low-density amorphous InGaZnO4 (5.53 g/cm³), O atom (bonded to 1 In and 3 Zn; to 2 In and 2 Zn without the defect; 2.86 Å from the defect) at an O vacancy holding one H (charge -1; as H on metal; the missing O was bonded to 3 In and 1 Ga; nearest metals Ga at 2.0 Å, In at 2.2 Å, In at 2.3 Å, In at 2.7 Å and In at 3.0 Å) by DFT (r2SCAN) (remark: not checked against measurements; a learned potential made the glass; metals trap two of the electrons, and in HSE06 such forms are almost never as stable as charge +1; without the cell's charged background, about 0.2 eV higher per unit of positive charge; with the core hole its sign may differ) -> initial-state O 1s binding-energy shift (relative to its element's mean in the defect-free film) -0.15 eV, initial-state O 1s binding-energy shift (relative to the same atom without the defect) 0.04 eV
monoclinic ZrO2 (P21/c), Re on Zr's site, net spin 1 μB at charge -2 and 0 μB at charge -3 by HSE06 + one-dimensional multiphonon theory (remark: one charge is never the lowest (negative U); the spin is unsure; one vibration describes it poorly; such values missed their lab check badly, and real capture can be far faster) -> direct multiphonon capture cross-section at 300 K (electron capture at charge -2) 2.6e-21 cm², direct multiphonon capture cross-section at 450 K (electron capture at charge -2) 1.4e-19 cm², direct multiphonon capture coefficient at 300 K (electron capture at charge -2) 1.7e-14 cm³/s, activation energy of the capture cross-section near 300 K (electron capture at charge -2) 0.29 eV